DFT results

DFT (r2SCAN) gives orthorhombic AlBa3O4 (Pnma) a formation energy of -2.89 eV/atom.
DFT (r2SCAN) gives orthorhombic CrIrNiV (Pmmm) a spin stiffness D of 661 meV Å² and an exchange stiffness constant A_ex of 7.4 pJ/m.
r²SCAN with HSE06 band edges gives an Al dopant on a Ge site in monoclinic Ge2O6Si (C2/c) (growth conditions most conducive to defect formation) (remark: further charges may be stable) a defect formation energy ΔH_D,q (q = 0, E_F = E_V) of 1.59 eV and a defect formation energy ΔH_D,q (q = -1, E_F = E_V) of 3.96 eV.
r²SCAN with HSE06 band edges predicts that a N self-interstitial in monoclinic Al7InN8 (Cm) (assuming phase equilibrium with the bulk decomposition products) has a defect formation energy ΔH_D,q (q = +3, E_F = E_V) of 1.08 eV.
r²SCAN+rVV10 gives rhombohedral MgMnSe2 (R3m) a √⟨u²⟩ per Cartesian component for Mg at 0 K of 0.061 Å, a √⟨u²⟩ per Cartesian component for Mn at 0 K of 0.052 Å and a √⟨u²⟩ per Cartesian component for Se at 0 K of 0.047 Å.
DFT (r2SCAN) predicts that tetragonal MoNaO8PuW (I-4) has a V/N of 13.2 Å³/atom.
DFT (r2SCAN) gives alpha-NaVO3 (C2/c) (at 300 K) a percentage of the inverse lifetime of heat-carrying phonons due to four-phonon collisions of 12 and a percentage contribution of tunneling to thermal conductivity of 23.
r²SCAN + SOC gives Ti2Co3Si (P63/mmc) an anisotropy constant K of 0.038 MJ/m³ and a magnetocrystalline anisotropy energy of 0.0057 meV per magnetic atom.
r²SCAN+rVV10 gives C6ON2S4F (Cmc21) a N(E_F) of 0.15 per eV per atom and an unrenormalized Sommerfeld coefficient γ_0 of 5.0 mJ/(mol K²).
r²SCAN + SOC predicts that rhombohedral Bi2Ge2Te5 (R3m) (remark: The undoped crystal's own electrons and holes change the coefficient by 10 μV/K or more up to 10¹⁹ per cm³ at 300 K, up to 10²⁰ at 600 K and up to 10²⁰ at 900 K, and the second set's often at heavier doping and lower temperature too. Those values, of which some even have their sign reversed, hang on the overlap, and on giving electrons and holes the same relaxation time. r2SCAN can close a real gap. HSE06 gives these bands no gap) has an intrinsic S_cc(300 K) of 3 uV/K, an intrinsic S_cc(600 K) of -36 uV/K and an intrinsic S_cc(900 K) of -13 uV/K.
HSE06 + SOC gives the In0.125Al0.375Ga0.5N/Ga0.75Al0.25N heterojunction, (0001) orientation, at the in-plane lattice constant of GaN (remark: this method failed a lab check: barrier for holes) an E_v(In0.125Al0.375Ga0.5N) - E_v(Ga0.75Al0.25N) of 0.014 eV.
r²SCAN with HSE06 band edges predicts that a Be self-interstitial in orthorhombic BeO3Zn2 (Imm2) (growth conditions most conducive to defect formation) (remark: further charges may be stable) has an E_form (E_F at midgap) of 0.80 eV.
r²SCAN+rVV10 with HSE06 band edges gives RbErO2(0001)/trigonal GeO2(10-10) (remark: 4f levels left out) an E_v(RbErO2) - E_v(GeO2) of 4.52 eV and an E_c(RbErO2) - E_c(GeO2) of 4.18 eV.
r²SCAN + SOC gives hexagonal CrGe6Mn6 (P6/mmm) a local orbital moment on Cr for spin quantisation along the c axis of -0.005 μ_B, a local orbital moment on Mn for spin quantisation along the c axis of 0.022 μ_B, a Cr orbital moment for magnetization along the a axis of -0.004 μ_B and a Mn orbital moment for magnetization along the a axis of 0.018 μ_B.
DFT (r2SCAN) predicts that Pd3Au3Ga2 (P-62m) has a Pd-site field-gradient asymmetry parameter of 0.02, an EFG V_zz (Au) of -7.81 ×10²¹ V/m² and an Au-site field-gradient asymmetry parameter of 0.30.
DFT (r2SCAN) predicts that the 193Ir Mössbauer spectrum of tetragonal IrPdSi2Sr (I-4m2) has an Ir Mössbauer ΔE_Q of -1.80 mm/s, an EFG V_zz (Ir) of -11.7 ×10²¹ V/m² and an Ir-site field-gradient asymmetry parameter of 0.00.
DFT (r2SCAN) gives orthorhombic AuNbTiZn (Pmmm) an EFG V_zz (Au) of -20.9 ×10²¹ V/m², an Au-site field-gradient asymmetry parameter of 0.94, an unsigned quadrupole coupling constant (QCC) of Au of 276 MHz and a highest NQR transition frequency for Au of 157 MHz.
r²SCAN+rVV10 gives Rh(001) on α-silicon nitride-structured Si3N4(10−10) (remark: this method failed its lab check) a reversible work per unit area to separate the interface into two free surfaces of 2.82 J m-2, a work of adhesion (capped at twice the metal surface energy) of 2.82 J m-2 and a Young–Dupré contact angle of 95 °.
r²SCAN + SOC predicts that orthorhombic Ni4Pd2Pt (Cmmm) has a Pd orbital moment for magnetization along the a axis of 0.025 μ_B, a Pt orbital moment for magnetization along the a axis of 0.076 μ_B, a local orbital moment on Pd for spin quantisation along the c axis of 0.023 μ_B and a local orbital moment on Pt for spin quantisation along the c axis of 0.078 μ_B.
DFT (r2SCAN) predicts that monoclinic Cl8LiMn3 (C2/m) has an asymptotic Curie temperature of 29 K.
r²SCAN with HSE06 band edges predicts that Ti on Nb's site in InNbO4 (P2/c) (remark: further charges may be stable) has an ε(+/-) − E_v of 1.15 eV and an E_c − ε(+/-) of 3.66 eV.
DFT (r2SCAN) predicts that rhombohedral Au2Co3Ta2 (R-3m) has an unsigned quadrupole coupling constant (QCC) of Au of 111 MHz and a highest NQR transition frequency for Au of 55.3 MHz.
DFT (r2SCAN) predicts that tetragonal Al2GaLaPt (I4mm) has an EFG V_zz (Pt) of -3.68 ×10²¹ V/m² and a Pt-site field-gradient asymmetry parameter of 0.00.
HSE06 + SOC gives rhombohedral copper indium sulfide (CuInS2) (R3m) a Seebeck coefficient S of the undoped material at 300 K of -46 uV/K, a Seebeck coefficient S of the undoped material at 600 K of -36 uV/K and a Seebeck coefficient S of the undoped material at 900 K of -29 uV/K.
r²SCAN with HSE06 band edges gives vanadium on the Bi site in triclinic Bi4O11V2 (P-1) (Wyckoff site 2i, x = 0.26, y = 0.09, z = 0.35) (remark: further charges may be stable) an ε(2+/+) − E_v of 2.43 eV and an E_c − ε(2+/+) of 0.87 eV.
DFT (r2SCAN) gives CaLaC (C2/m) a theoretical bandgap energy of 0.00 eV.
r²SCAN + SOC predicts that rhombohedral Fe9HfZr2 (R-3m) has an anisotropy constant K of -0.65 MJ/m³.
r²SCAN with HSE06 band edges predicts that a N dopant on an O site in orthorhombic Mg2OSe (Pmmn) (growth conditions most conducive to defect formation) has a defect formation energy ΔH_D,q (q = 0, E_F = E_V) of 1.18 eV and a defect formation energy ΔH_D,q (q = -1, E_F = E_V) of 2.25 eV.
DFT (r2SCAN) gives cubic Fe2GaRh (F-43m) a universal elastic anisotropy index of 13.
r²SCAN + SOC predicts that holes in β-gallium(II) sulfide has a maximum power factor per unit relaxation time (PF/τ) at 600 K of 19 ×10¹⁰ W/(m K² s) and a maximum power factor per unit relaxation time (PF/τ) at 900 K of 31 ×10¹⁰ W/(m K² s).
r²SCAN shifted to the HSE06 gap gives trigonal BaCrO6Os (P312) a n at 589 nm of 1.41.
DFT (r2SCAN) gives FeCoGaAl (I-4m2) a lowest magnon velocity of 45 km/s.